Computed values

r2SCAN meta-GGA gives AgPd2Sc3Sm3 (P-62m, No. 189) (remark: 4f moments left out) a net spin moment of 0.2 Bohr magnetons per atom.
r2SCAN+rVV10 gives Li2NaSb (Fm-3m, No. 225) a net spin moment of 0.0 Bohr magnetons per atom.